[r2SCAN on HSE06 geometries] diamond cubic Si (Fd-3m), interstitial Ru, charge -1, spin 1/2, about D2d symmetry, nucleus: Si with 4 Si at 2.31 to 2.35 Å, 4.75 Å from the atom with the most spin, mean of 4 alike: atomic spin population (Voronoi partitioning) = -0.001 electrons